Computed values

[PBE+D3(BJ)] WSTe (P-3m1), -1.5% biaxial strain in the (0001) plane: lowest optical phonon at the zone centre (negative if imaginary) = 28.72 cm⁻¹
[MACE-MPA-0+D3(BJ) (machine-learned potential)] CaTaBiO6 (F-43m): lowest optical phonon at the zone centre (negative if imaginary) = -204.4 cm⁻¹
[GFN1-xTB (tight binding)] Al4P2AsSb (Pmm2), -3% biaxial strain in the (010) plane, other dimensions held: lowest optical phonon at the zone centre (negative if imaginary) = -45.78 cm⁻¹
[DFT-PBE] Pb2V2O7 (Fd-3m): lowest optical phonon at the zone centre (negative if imaginary) = -336.9 cm⁻¹
[CHGNet 0.3.0 (machine-learned potential)] AlBNAs (R3m), -0.75% biaxial strain in the (0001) plane: lowest optical phonon at the zone centre (negative if imaginary) = 137.4 cm⁻¹
[SevenNet-l3i5 (machine-learned potential)] LiCuCl2 (P4/mmm): lowest optical phonon at the zone centre (negative if imaginary) = -30.65 cm⁻¹
[MACE-MPA-0 (machine-learned potential)] AgYO2 (R-3m): lowest optical phonon at the zone centre (negative if imaginary) = 23.85 cm⁻¹
[PET-OMAD-S (machine-learned potential)] cubic antiperovskite Ba3NBi: lowest optical phonon at the zone centre (negative if imaginary) = -110.6 cm⁻¹
[DFT (LDA)] sinoite (Si2N2O), +3% biaxial strain in the (001) plane: lowest optical phonon at the zone centre (negative if imaginary) = 189.8 cm⁻¹
[Stillinger-Weber (force field)] HgZnSeTe (Pmm2): lowest optical phonon at the zone centre (negative if imaginary) = 79.29 cm⁻¹
[DFT (LDA)] RuCoAl2 (P4/mmm): lowest optical phonon at the zone centre (negative if imaginary) = 184.1 cm⁻¹
[DFT-PBEsol] cubic SrTiO3, +2% biaxial strain in the (001) plane: lowest optical phonon at the zone centre (negative if imaginary) = -187.4 cm⁻¹, mean electronic relative permittivity = 6.410; vs experiment: unstrained SrTiO3 (perovskite, Pm-3m): electronic permittivity 5.2
[DFT (LDA)] Cs2CdPbI6 (Fm-3m): lowest optical phonon at the zone centre (negative if imaginary) = -30.27 cm⁻¹
[PET-MAD-S 1.6 (machine-learned potential)] HfSiSe (P4/nmm), on the lattice of HfSiS: lowest optical phonon at the zone centre (negative if imaginary) = 107.1 cm⁻¹
[MACE-MPA-0 (machine-learned potential)] Li2ScAsS4 (C2/m): lowest optical phonon at the zone centre (negative if imaginary) = -76.90 cm⁻¹
[DFT-PBE] Ti3InN4 (Pm-3m): lowest optical phonon at the zone centre (negative if imaginary) = 127.0 cm⁻¹